With harmonic transition-state theory on RPBE//rev-vdW-DF2, we obtain for the reaction B2* → 2 B* on Ru/Si-terminated CsCl-type RuSi(110) a decadic logarithm of the forward rate coefficient in s⁻¹ at 200 °C of 5.4, a decadic logarithm of the forward rate coefficient in s⁻¹ at 300 °C of 6.8, a decadic logarithm of the forward rate coefficient in s⁻¹ at 400 °C of 7.7 and a lg(k_rev/s⁻¹) at 300 °C, site-normalised, unit coverages of 11.5.
Calculations on cyclo[CCCH2CHCHCCH2CH]* + O* → cyclo[CCCH2CHCHCCHCH]* + OH* on Rh(111) with RPBE//rev-vdW-DF2 yield a ΔE‡ from the separately adsorbed reactants of 1.27 eV.
Calculations on Mg-doped antipolar orthorhombic Pbca ZrO2 with 3.12% Mg on the cation sites and 1.56% charge-compensating O vacancies on the O sites (εxx = εyy = -3% referred to the polar phase's (111) plane, this phase's own lowest-energy orientation, one SQS realization, Zr31MgO63) with GGA-PBEsol (remark: not checked against measurements) yield a theoretical bandgap (counting any defect levels) of 3.71 eV.
Calculations on the gas-phase protolysis Ru(C2H5)Cp(CO)2 + CH3OH → Ru(CH3O)Cp(CO)2 + C2H6 with r2SCAN-D4//ωB97X-D3(BJ) (remark: the same calculation in ωB97M-V missed its lab check on activation energies) yield an enthalpy barrier at 298 K with respect to the free reactants on the singlet potential energy surface of 175.0 kJ/mol.
With scalar-relativistic LDA, we obtain for an isolated pair of neutral Be and Ga atoms (lowest electronic state found, spin-unrestricted) (remark: unlike r2SCAN's) a Nα − Nβ at R = 0.7 Å of 1, a Nα − Nβ at R = 0.8 Å of 1 and a Nα − Nβ at R = 1.8 Å of 1.
Calculations on the band of the Mo-C stretch of C bonded to Mo and O (mixed with the skeletal bend at C bonded to Mo and O; the higher in wavenumber of 2 such; one mode per cell) at the reacting site after the step Mo(CO)6 → Mo(CO)5* + CO on α-cristobalite SiO2(101) with 4.9 single silanols per nm² (1.6 nm² cell) with GGA-PBEsol (remark: not checked against measurements; the product may have lower forms) yield an IR intensity per cell with the field normal to the surface of 0.1 km/mol.
Calculations on a Nb-on-Hf substitution in tetragonal hafnium(IV) oxide with DD-RSH-CAM yield a Nb–O nearest-neighbour bond length for charge +1 of 1.90 Å, an off-centre displacement of the Nb atom at charge +1 of 0.00 Å, a Nb–O nearest-neighbour bond length for charge 0 of 2.00 Å, an off-centre displacement of the Nb atom at charge 0 of 0.01 Å, a Nb–O nearest-neighbour bond length for charge -1 of 2.13 Å and an off-centre displacement of the Nb atom at charge -1 of 0.01 Å.
Calculations on one He atom in amorphous silicon nitride with 20 at.% incorporated H (SiN:H, simulated as Si44N62H26) (diffusion bottleneck in one simulation cell, ring of 6 Si + 6 N, center 1.65 Å from the nearest unperturbed host atom, closest contact d(He–H) = 1.76 Å) with r2SCAN+rVV10 (remark: the glass is a bond-switching model) yield a hop distance over the barrier of 5.5 Å, a max. net displacement of a matrix atom in the diffusion jump of 0.1 Å, an energy barrier for that single jump from its higher-energy side at coarser settings of 0.93 eV and an energy barrier for that single jump from its lower-energy side at coarser settings of 0.99 eV.
Calculations on the 24 In atoms in amorphous In-Ga-Zn oxide (In:Ga:Zn = 2:1:3) (defect-free, quenched sample 1) with r²SCAN (remark: such values missed their lab check, which had only other elements; a learned potential made the glass) yield an avg. ¹¹⁵In QCC magnitude (C_Q, all sites) of 196 MHz, an average absolute ¹¹⁵In NQCC (C_Q) across the 5 sites bonded to 5 O atoms of 221 MHz and an average absolute ¹¹⁵In NQCC (C_Q) across the 18 sites bonded to 6 O atoms of 190 MHz.
Calculations on dissociation of adsorbed SiFI into SiF* and I* on Si-terminated CoSi2(111) with harmonic transition-state theory on r2SCAN+rVV10//rev-vdW-DF2 (remark: the same calculation in rev-vdW-DF2 missed its lab check on barriers) yield a decadic logarithm of the forward rate coefficient in s⁻¹ at 200 °C of 9.9, a decadic logarithm of the forward rate coefficient in s⁻¹ at 300 °C of 10.4, a decadic logarithm of the forward rate coefficient in s⁻¹ at 400 °C of 10.8 and a lg(k_rev/s⁻¹) at 300 °C, site-normalised, unit coverages of 5.0.
With LDA, we obtain for Al-doped tetragonal (P42/nmc) Hf0.5Zr0.5O2 with Al on 6.25% of cation sites and compensating vacancies on 1.56% of O sites (εxx = εyy = 0% referred to the polar phase's (001) plane, this phase's own lowest-energy orientation, one SQS realization, Hf15Zr15Al2O63) (remark: not checked against measurements; the tetragonal cell is distorted, and is tetragonal only on average) an orientationally averaged ε∞ of 5.21.
With r2SCAN-D4//ωB97X-D3(BJ), we obtain for the C6F5⁻ + H dissociation channel of electron attachment to an isolated C6HF5 molecule (parent molecule: pentafluorobenzene) (remark: not checked against measurements) an Eth (thermochemical, 0 K) of 1.85 eV.
Calculations on the Ge-Ge bond oxidation by aqueous H2O2 in wet etching of germanium (modeled as a GeHF2-GeH3 cluster) (1 M etchant, +3 explicit H2O, multi-step oxidation) with B3LYP-D4/C-PCM (remark: this method missed its lab check; ωB97M-V's barriers for Ge and SiGe are far above those from measured etch rates) yield a free-energy increase ΔG at 25 °C between the two states identified by ωB97M-V as setting the barrier of 104.1 kJ/mol.
With r2SCAN-D4//ωB97X-D3(BJ), we obtain for gaseous SnF3(OH) (name: trifluoro(hydroxo)tin) (remark: not checked against measurements) a vertical ionization potential of 12.77 eV, an adiabatic ionisation energy of 11.94 eV, a vertical electron affinity (VEA) of 1.12 eV, an AEA of 2.19 eV and a negative-ion vertical detachment energy of 3.61 eV.
With PBEsol ΔSCF on r2SCAN+rVV10 geometries, we obtain for an S atom (bonded to H and C, and to 2 Mo of the surface) of intact adsorbed EtSH on Mo(110) surface with a 1/2 ML (2×1) oxygen overlayer in threefold sites (θ = 0.89 nm⁻²) (remark: its lab check passed, but had no case like this; at best metastable, as a reacted form is lower) an EB(S 2p3/2) (EF = 0, calibrated to one experimental line) of 163.89 eV.
With RPBE on r2SCAN geometries, we obtain for a Cu interstitial in MoSi2 (moly disilicide) [I4/mmm] (remark: not checked against measurements; may not be converged with the cell's size) a dissolution energy of Cu, referenced to bulk Cu of 3.13 eV.